optB88-vdW//r2SCAN+rVV10 predicts that an inhibitor layer of acetylacetone (enol) (bound by Hacac + OH* → C5H7O2* + H2O) on non-crystalline HfO2 with 6.7 surface OH groups per square nanometer (1.19 nm² cell) (remark: r2SCAN+rVV10 missed its lab check on layers' densities and losses; one patch of a glass that a learned potential made) has a reaction energy per added molecule from 0 to 0.8 per nm² of -0.74 eV, a reaction energy per added molecule from 0.8 to 1.7 per nm² of -0.68 eV, a reaction energy per added molecule from 1.7 to 2.5 per nm² of -0.71 eV, a reaction energy per added molecule from 2.5 to 3.3 per nm² of -0.42 eV and a reaction energy per added molecule from 3.3 to 4.2 per nm² of 0.46 eV. optB88-vdW on rev-vdW-DF2 geometries gives an ordered monolayer of the aminosilane C16H21NSi (O-H* + R-SiMe2(NMe2) → O-SiMe2R* + HNMe2, R = biphenyl-4-yl) on hydroxylated α-Al2O3(0001), with 15.3 bridging OH per nm² (remark: not checked against measurements; a small difference, which magnifies errors) an incremental reaction energy per added molecule (2.04 → 2.56 nm⁻², negative if exothermic) of -0.2 eV.